DFT results

crystal	system	method	remark	surface energy (mean of both faces) [J/m2]	energy relative to the bulk monoclinic (P21/c) phase [meV per cation]	energy above the lowest structure found for this film [meV per cation]	magnitude of the difference between its faces' vacuum levels [eV]
unsupported 12-cation-layer ZrO₂ (110) slab cleaved from the tetragonal P42/nmc phase	indexed on a 3.6 × 3.6 × 5.2 Å cell, bare	r2SCAN+rVV10	not checked against measurements; it may have no barrier to the lower form; only metastable	1.98	332.8	21	0.01